DFT results

(001)-oriented polar orthorhombic HfO$_2$ (space group Pca2_1) between short-circuited (110)-oriented molybdenum electrodes, 8 cation planes thick, bcc Mo strained to fit the film, abrupt single-domain model, polarization counted from cubic fluorite, with 1 O removed for each outermost cation at its top interface, polarized toward the top interface; PBEsol with a finer k-mesh on r²SCAN+rVV10 geometries (remark: not checked against measurements; an energy is sensitive to the k-mesh; includes any change in the interface's reconstruction); energy change from the stoichiometric interface (relative to O2 at 0 K, uncorrected) 4.60 eV per O removed